{"formula": "(001)-oriented Co3PtNi2 surface", "sg": "I41/amd", "case": "5.3 Å thick film", "xc": "r²SCAN", "remark": "doubtful", "magnetization M [Bohr magnetons per atom]": 1.37}
{"formula": "ZrTaCo3Ni", "sg": "R3m", "xc": "BEEF-vdW", "enthalpy of formation [eV atom⁻¹]": -0.22}
{"formula": "Sc5CoNi4", "sg": "P4/mmm", "case": "(110) surface, 8.8 Å film", "xc": "GGA-PBEsol", "vacuum work function [eV]": 3.64}
{"formula": "SnHf2MoS8", "sg": "C2/m", "xc": "HSE06", "remark": "doubtful: a missing or small moment may come from starting with too little spin, or none", "mean density of states in a window of roughly ±0.4 eV centred on EF [states/eV per atom]": 0.188}
{"formula": "(10-10)-oriented FeIrGa surface", "sg": "P-62m", "case": "16.4 Å thick film", "xc": "r²SCAN", "magnetization M [Bohr magnetons per atom]": 1.17}
{"formula": "(110)-oriented Pd2AgSn surface", "sg": "Fm-3m", "case": "6.8 Å thick film", "xc": "HSE12", "mean density of states in a window of roughly ±0.2 eV centred on EF [states/eV per atom]": 0.364}
{"formula": "TiTe2 (titanium ditelluride)", "sg": "P63mc", "case": "2D sheet, 1 ML", "xc": "r²SCAN+D3(BJ)-ATM+SOC", "mean density of states in a window of roughly ±0.2 eV centred on EF [states/eV per atom]": 0.431}
{"formula": "(11-20)-oriented SnGe3Se3Te surface", "sg": "R3m", "case": "10.1 Å thick film", "xc": "HSE06", "calculated band-gap energy [eV]": 1.04}